Simulation summary

We ran r2SCAN on a neutral oxygen vacancy (2-fold site) in beta-Mn2V2O7 (33-atom simulation cell) (remark: not the ground state) and found that its computed gap between the highest occupied and lowest unoccupied levels is 0.076 eV.

When a substitutional carbon impurity at the nitrogen site (next to 1 Ge and 3 Zn) in trigonal ZnGeN2 in P3m1 (site fraction 1/18) is calculated with HSE03 (remark: doubtful: the moment doesn't fit the electron count, so bands are partly filled on this k-mesh), the computed gap between the highest occupied and lowest unoccupied levels is 0.000 eV, the net magnetic moment of the simulation cell (spin only) is 1.249 μ_B and the maximum local spin moment is 0.318 μ_B.

We ran optB86b-vdW on a substitutional arsenic impurity at the germanium site (site 3 of 6) in monoclinic ordered Si0.5Ge0.5 in Cm (site fraction 1/18) and found that its computed gap between the highest occupied and lowest unoccupied levels is 0.000 eV.

When a substitutional mercury impurity at the gallium site (site 2 of 4) in monoclinic Ga2AlN2P in Cm (25% Hg-doped) is calculated with LAK, the computed gap between the highest occupied and lowest unoccupied levels is 0.000 eV.

When a neutral N vacancy (next to 6 Sc) in Sc3InN4 in Pm-3m (32-atom cell) is calculated with LDA, the computed gap between the highest occupied and lowest unoccupied levels is 0.000 eV.

When tetragonal Ga7HgAs8 in P-4m2 (pair in the far arrangement) is calculated with PBEsol, the computed gap between the highest occupied and lowest unoccupied levels is 0.000 eV.

When double perovskite Sr2CoReO6 is calculated with BLYP, the computed gap between the highest occupied and lowest unoccupied levels is 0.000 eV.

We ran LDA on a substitutional lead impurity at the indium site in orthorhombic ordered In0.5Ga0.5Se in Pmn2_1 (12.5% Pb-doped) (remark: doubtful) and found that its computed gap between the highest occupied and lowest unoccupied levels is 0.000 eV.

When a neutral chlorine vacancy in rhombohedral RbO3Cl in R3m (35-atom simulation cell) is calculated with PBE0@PBE, the computed gap between the highest occupied and lowest unoccupied levels is 4.122 eV, the net magnetic moment of the simulation cell (spin only) is 1 μ_B and the maximum local spin moment is 0.265 μ_B.

When neutral interstitial silicon in orthorhombic Ge2Si5 in Imm2 (28-atom simulation cell) is calculated with HSE06, the computed gap between the highest occupied and lowest unoccupied levels is 0.000 eV.

We ran SCAN on Ga4Al4N5P3 in Pm and found that its computed gap between the highest occupied and lowest unoccupied levels is 0.000 eV.

We ran LDA on SnSiS2Se2 in Pm and found that its computed gap between the highest occupied and lowest unoccupied levels is 0.000 eV.

We ran rev-vdW-DF2 on neutral interstitial oxygen in trigonal Te in P3_221 (27-atom simulation cell) and found that its computed gap between the highest occupied and lowest unoccupied levels is 0.069 eV.

We ran HSE06 on Fe substituting for Al in AlGaP2 in P-4m2 (25% Fe) (remark: doubtful: the step to a band edge, which was taken from another method's bands, may not hold here) and found that its computed gap between the highest occupied and lowest unoccupied levels is 0.000 eV.

When trigonal ordered Hf0.75Zr0.25Se2 in P-3m1 is calculated with LDA, the computed gap between the highest occupied and lowest unoccupied levels is 0.073 eV.

We ran HSEsol on orthorhombic Sr2CrO4Cl in Pbcm and found that its computed gap between the highest occupied and lowest unoccupied levels is 2.192 eV and its maximum local spin moment is 0.933 μ_B.

We ran HSEsol on hexagonal WSTe in P-6m2 and found that its computed gap between the highest occupied and lowest unoccupied levels is 0.180 eV.

When a neutral zinc vacancy in tetragonal RbZn4As3 in P4/mmm (32-atom simulation cell) is calculated with PBEsol, the computed gap between the highest occupied and lowest unoccupied levels is 0.000 eV.

We ran PBEsol on monoclinic ordered In0.6Ga0.4As0.6Sb0.4 in Cm and found that its computed gap between the highest occupied and lowest unoccupied levels is 0.000 eV.

When As substituting for O in anatase-type SnO2 in I41/amd (1 in 20) is calculated with HSEsol, the computed gap between the highest occupied and lowest unoccupied levels is 1.085 eV, the net magnetic moment of the simulation cell (spin only) is 1 μ_B and the maximum local spin moment is 0.431 μ_B.

We ran PBE+D3(BJ) on a substitutional phosphorus impurity at the tellurium site in hexagonal InTe in P6_3/mmc (site fraction 1/16) (remark: doubtful: the moment doesn't fit the electron count, so bands are partly filled on this k-mesh) and found that its computed gap between the highest occupied and lowest unoccupied levels is 0.000 eV.

We ran LDA on a substitutional bismuth impurity at the tellurium site (site 1 of 2) in monoclinic TeSe in C2 (8.33% Bi-doped) and found that its computed gap between the highest occupied and lowest unoccupied levels is 0.000 eV.

We ran HSE06@PBE on a neutral H vacancy in a sheet of LiOH (24-atom cell) and found that its computed gap between the highest occupied and lowest unoccupied levels is 3.491 eV, its net magnetic moment of the simulation cell (spin only) is 1 μ_B and its maximum local spin moment is 0.486 μ_B.

When a substitutional germanium impurity at the gallium site in orthorhombic ordered Ga0.5In0.5As0.5Sb0.5 in Pmm2 (25% Ge-doped) is calculated with PBEsol, the computed gap between the highest occupied and lowest unoccupied levels is 0.000 eV.